- monoclinic Li4RhIn (P21/m): r2SCAN meta-GGA surface energy of the lowest termination of the easiest face 0.47 J/m², work function of the lowest termination of the easiest face 2.47 eV
- HfTa2C2 (Immm): r2SCAN meta-GGA surface energy of the lowest termination of the easiest face 2.24 J/m², work function of the lowest termination of the easiest face 3.88 eV